Computed values

1. amorphous InGaZnO₄ quenched at 3 K/ps, Zn atom (bonded to 4 O; 3.60 Å from the defect) at interstitial H (charge -1; as a hydroxyl; nearest metals Ga at 2.4 Å, Zn at 2.5 Å, Ga at 2.5 Å, Zn at 2.7 Å and Zn at 2.8 Å): r2SCAN (remark: such values missed their lab check; a learned potential made the glass; it may ionize in a larger cell; metals trap two of the electrons, and in HSE06 such forms are almost never as stable as charge +1; includes a lasting rearrangement of the glass) electric quadrupole interaction constant C_Q(⁶⁷Zn) 12.1 MHz, η_Q 0.48